Calculated properties

formula  symmetry  system  functional  remark  result  lab value
SSe2Y2  Immm, orthorhombic  (100) biaxial strain, ε = +1.5%  DD-r2SCANH  -  calculated band gap 2.28 eV  -
LiZrPdIn  F-43m  -  r²SCAN  -  density 7.688 g/cm³; mean distance to the nearest neighbour 2.819 Å; lattice constant a 6.511 Å; mean distance from the Zr site to its 8 nearest neighbours 2.819 Å  -
AgF6Se  Fm-3m, cubic  lattice parameters set to AgTeF6 values  HSE06  without LO-TO splitting  highest zone-center phonon frequency 513 cm⁻¹  -
F6NaRb2Tl  R-3, rhombohedral  -  DD-PBE0  -  calculated band gap 8.77 eV  -
ordered Sn0.5Ge2.5Pb  Cmm2, orthorhombic  -  v2-sregTM  -  calculated band gap 0.00 eV  -
Au2PdZn2  R-3m, rhombohedral  1.5 GPa  MS0  -  density of states within about 0.2 eV of the Fermi level 0.203 states/eV per atom  -
AlAsGa2O7  Cm, monoclinic  lattice parameters set to AlGa2PO7 values  optB88-vdW  -  calculated band gap 3.44 eV  -
ZrTiNb2N2  Pm  on the lattice of ZrTiMo2N2  r2SCAN-L  -  density of states within about 0.2 eV of the Fermi level 0.397 states/eV per atom  -
MgCdTe2  R3m  -  revM06  -  volume 34.0 Å³ per atom  -
BrCuI5Na2Y  P1, triclinic  -  r²SCAN  -  volume 36.8 Å³ per atom  -
B1 GaSb  -  -  LDA  -  volume 22.5 Å³ per atom  -
B3 OZn  -  +3% strain applied along the [001] axis  LDA  -  calculated smallest direct gap 0.586 eV  unstrained OZn (zinc blende, F-43m): band gap = 3.27 eV
GeSb2S2Te2  R3m  +2.4% shear strain between [11-20] and [0001]  r2SCAN+rVV10  without LO-TO splitting  highest zone-center phonon frequency 249 cm⁻¹  -
ordered PtS0.5Se0.5  P-4m2, tetragonal  -  r2SCANh  -  calculated band gap 1.23 eV  -
MgO3Si post-perovskite  -  -  HSE06  -  calculated band gap 7.04 eV  MgO3Si (enstatite, Pbca): band gap = 8.8 eV (300 K, normal-incidence specular reflectance)
CaCd2Cs2S4  C2/m, monoclinic  +2.4% strain applied along the [100] axis  r²SCAN  -  static dielectric constant 12.4  -